Calculated properties

With r²SCAN, we obtain for Al5CN4 (space group R3m) (remark: the magnetic order is undecided) a maximum local moment m_max of 0.26 Bohr magnetons, a μ0M of 0.04 T, a magnitude of the spin polarisation of the Fermi-level density of states of 2 % and an energy of the lowest non-ferromagnetic order relative to the ferromagnetic state of 0.0 meV per magnetic atom.
Calculations on As2Ga12Se13Zn (space group Cm) with r2SCAN, static, by perturbation theory yield a d_powder(ω = 0) of 33.79 pm/V and a static SHG d_max (parallel polarizations) of 57.07 pm/V.
Calculations on LiCaN (space group P42/mmc) (temperature: 300) with Boltzmann equation in PET-MAD, on a structure that the potential relaxed and DFT didn't yield a proportion of lattice thermal conductivity due to interband phonon tunnelling at 300 K (Boltzmann transport, machine-learned interatomic potential) of 2.83 %, a four-phonon scattering fraction for heat-carrying phonons at 300 K (BTE, MLIP) of 6.9 %, a Λ at κ_cum/κL = 0.5 (MLP-based phonon BTE, 300 K) of 18.0 nm, a lattice thermal conductivity along the a axis at 300 K from the Boltzmann transport equation with a machine learning interatomic potential of 13.95 W/(m·K), a phononic thermal conductivity κph parallel to the crystallographic b axis at 300 K from the BTE with a machine learning potential (MLP) of 13.95 W/(m·K) and a lattice thermal conductivity along the c axis at 300 K (BTE, MLIP) of 10.00 W/(m·K).
Calculations on Ca2Mg2NaO12V3 (space group I41/acd) with HSE06 yield a calculated band gap of 5.12 eV.